First-principles data

We ran r²SCAN on RhIr [No. 123] and found that its permittivity at 633 nm (ε1) is -32 and its permittivity at 633 nm (ε2) is 40. When NbMoIr2 [No. 123] is calculated with r²SCAN, the permittivity at 633 nm (ε1) is 4.7 and the permittivity at 633 nm (ε2) is 29. We ran r²SCAN on Sr2Au4Sn3Ge [P-4m2] and found that its permittivity at 633 nm (ε1) is -6.4 and its permittivity at 633 nm (ε2) is 14. We ran r²SCAN on TiPtGa [No. 194] and found that its permittivity at 633 nm (ε1) is -0.41 and its permittivity at 633 nm (ε2) is 19.